DFT results

- Si6 Ta1 V1 W1 (I4mm): MACE-MPA-0 (machine-learned potential) heat of formation -0.40 eV per atom
- Sc2AlInGa2N6 (C2): LDA heat of formation -1.09 eV per atom
- C3 Ge1 Pb2 Si1 Sn1 (P1): PBEsol heat of formation 0.84 eV per atom
- Cd2 Ge1 O6 Si1 (P2₁/c): r²SCAN heat of formation -1.86 eV per atom
- Al6 S1 Se2 Te3, two-dimensional crystal: MACE-MPA-0 (machine-learned potential) heat of formation -0.55 eV per atom
- Pd1 S4 Se2 Ta2 (Cm): PBE+D3(BJ) heat of formation -0.85 eV per atom
- Al1 As1 Ga2 In1 P1 Sb2 (Cm): PBEsol heat of formation -0.19 eV per atom
- TaVO5 (P21/m): r²SCAN heat of formation -2.77 eV per atom
- In2 N1 Sb1 (R3m): PBE (remark: doubtful: it includes the strain energy of another functional's geometry) heat of formation 0.33 eV per atom
- Bi1 Sb1 Se2 Te1 (R3m): PET-OMAD-S (machine-learned potential) (remark: doubtful: it includes the strain energy of another functional's geometry) heat of formation -0.24 eV per atom
- NbW2ZrSi4 (Pm): r²SCAN heat of formation -0.34 eV per atom
- Mo1 Se4 Ta1, two-dimensional crystal: PBEsol+SOC (remark: doubtful: it includes the strain energy of another functional's geometry) heat of formation -0.73 eV per atom
- Mo1 S2 Se2 W1 (Pm): LDA (remark: doubtful: it includes the strain energy of another functional's geometry) heat of formation -0.85 eV per atom
- Au1 C1 Sr2 (Cmcm): MACE-MPA-0 (machine-learned potential) heat of formation 0.13 eV per atom
- WCrP2 (P3m1): PBE heat of formation -0.45 eV per atom
- As1 Ga1 In1 Sb1 (R3m): PET-MAD-S 1.6+D3(BJ) (machine-learned potential) heat of formation -0.30 eV per atom